First-principles data

BaAg2GaS4 (space group I-42m, tetragonal) / LDA (VWN) / density of states within about 0.2 eV of the Fermi energy 0.397 states/eV per atom
ZrTi3Ge2 (space group I4mm, tetragonal) / DFT (PBEsol) / density of states within about 0.2 eV of the Fermi energy 0.928 states/eV per atom / polycrystalline shear modulus in the Voigt-Reuss-Hill approximation 62.35 GPa / polycrystalline Young's modulus (Hill) 162.1 GPa / C11 176.4 GPa / C12 131.3 GPa / C13 80.71 GPa
Ni3Sn4 (space group C2/m), at 15 GPa / DFT (LDA) / density of states within about 0.2 eV of the Fermi energy 0.347 states/eV per atom
Ti4N3 (space group Cmmm) / DFT (PBEsol) / density of states within about 0.2 eV of the Fermi energy 0.500 states/eV per atom / polycrystalline shear modulus in the Voigt-Reuss-Hill approximation 129.7 GPa / polycrystalline Young's modulus (Hill) 329.9 GPa / polycrystalline Poisson's ratio ν (Hill average) 0.272 / polycrystalline longitudinal elastic wave velocity vl 8.867 km s⁻¹ / shear sound speed (polycrystalline) 4.963 km s⁻¹
PtAl3 (space group P21/m, monoclinic) / r²SCAN+SOC / density of states within about 0.2 eV of the Fermi energy 0.308 states/eV per atom
Ti2ZnNi3Al2 (space group P-4m2, tetragonal) / DFT (r2SCAN) / density of states within about 0.2 eV of the Fermi energy 0.534 states/eV per atom
Ag2ZnPbTe4 (space group I-42m, tetragonal), at a pressure of 3 GPa / DFT (PBEsol) / density of states within about 0.2 eV of the Fermi energy 0.305 states/eV per atom
Ga4AlN2As3 (space group R3m, rhombohedral), in the unit cell of Ga4AlN2P3 / HISS / density of states within about 0.2 eV of the Fermi energy 0.038 states/eV per atom